First-principles data

| Crystal | Symmetry | Case | Functional | Remark | Result | lab value |
|---|---|---|---|---|---|---|
| Cu5Pt | P-3m1, #164 | (10-10) surface plane, 9.0 Å slab | DFT (LDA) | - | near-Fermi-level density of states (DOS, window half-width ≈ 0.2 eV) 0.395 states/eV per atom | - |
| Nb5Ta3N8 | Pm, #6 | vanadium at the Nb position (site 1 of 5), 1/10 substitution | DFT-PBEsol | - | substitution energy 0.32 eV | - |
| BiTaNa2O6 | P4/mmm, #123 | - | DFT-PBEsol | doubtful | near-Fermi-level density of states (DOS, window half-width ≈ 0.4 eV) 0.154 states/eV per atom | - |
| Al2Ga2PdGe | R3m, #160 | - | DFT-PBEsol | - | near-Fermi-level density of states (DOS, window half-width ≈ 0.2 eV) 0.300 states/eV per atom | - |
| tetragonal SnO | - | free-standing 2D crystal, N = 2 layers | DFT (LDA) | - | CBM depth below vacuum 3.78 eV | SnO (P4/nmm): electron affinity 3.8 eV (printed film about 4 nm thick, UPS) |
| PtSnSe4 | P2/m, #10 | - | rVV10 | - | mean atomic volume 24.2 Å3/atom | - |
| Ac | - | thin film exposing the (110) face, around 10 angstroms thick, outermost actinium swapped out for lanthanum | DFT-PBEsol | - | work function Φ 2.98 eV | - |
| Mg3H2Cl4 | I4/mmm, #139 | (100) surface plane, 14.6 Å slab | DFT-PBE | - | valence band maximum below the vacuum level 7.40 eV | - |
| hexagonal Lu2O3 | - | - | revPBE+D3 | doubtful: it includes the strain energy of another functional's geometry | ΔHf -3.47 eV/atom | Lu2O3 (C-type cubic (bixbyite), Ia-3): formation enthalpy -1880 kJ/mol (298 K) |
| AlGaSb2 | R3m, #160 | (11-20) surface plane, 6.5 Å slab | SevenNet-0 (machine-learned potential) | - | γ_surf 0.40 J/m^2 | - |
| Ag2LiBr3 | Cmmm, #65 | (100) surface plane, 8.4 Å slab | WC | - | CBM depth below vacuum 3.96 eV | - |
| Pb4TeSSe2 | P4mm, #99 | (110) surface plane, 12.3 Å slab | DFT-r2SCAN | doubtful: it includes the strain energy of another functional's geometry | γ_surf 0.15 J/m^2 | - |
| In4TeSe2S | P3m1, #156 | - | DFT-r2SCAN | - | computed largest Eg near the Fermi energy 0.716 eV; computed highest occupied to lowest unoccupied eigenvalue gap 0.716 eV | - |
| MoTiS4 | P-6m2, #187 | In at the Mo position, 1/4 substitution | DFT-PBE | - | near-Fermi-level density of states (DOS, window half-width ≈ 0.4 eV) 0.531 states/eV per atom | - |
| Be3ZnSTeSe2 | Cm | - | r2SCAN+rVV10 | - | bulk modulus 75 GPa | - |
| SiTe2 | P-3m1 | sheet, 3 layers | DFT (LDA) | - | work function Φ 5.03 eV | - |
| Cd6S5Se | P-3m1, #164 | As at the S position (site 2 of 3), 1/15 substitution | PBE+D3 | doubtful: it includes the strain energy of another functional's geometry | substitution energy 1.94 eV | - |
| chalcopyrite CdGeP2 | - | (110) surface plane, 6.1 Å slab | revPBE | - | valence band maximum below the vacuum level 5.19 eV | - |
| LiOH | P4/nmm | sheet, 1 layer | HSE06+D4 | - | computed band-gap energy 5.45 eV | - |
| CoMnF4 | - | thin film exposing the (100) face, film thickness ca. 10 Å, Miller indices {110} in the underlying tetragonal lattice, H substitution at the outermost F positions | DFT-PBEsol | - | computed band-gap energy 0.00 eV | - |
| Sn2NiPt | Pnnm, #58 | (010) surface plane, 14.2 Å slab | SevenNet-l3i5 (machine-learned potential) | - | γ_surf 0.74 J/m^2 | - |
| CdMgSTe | R3m, #160 | (11-20) surface plane, 4.3 Å slab | DFT-PBEsol | - | γ_surf 0.29 J/m^2 | - |
| alpha-Si3N4 | P31c | neutral N vacancy (site 2 of 4), 28-atom cell | DFT-r2SCAN | - | net magnetic moment of the simulation cell (spin only) 1 Bohr magnetons; largest on-site spin moment 0.113 Bohr magnetons | - |
| LiCsSO4 | P6_3, #173 | neutral vacancy on the S sublattice, supercell of 28 atoms | r2SCAN+D3(BJ) | - | net magnetic moment of the simulation cell (spin only) 6 Bohr magnetons; largest on-site spin moment 0.986 Bohr magnetons | - |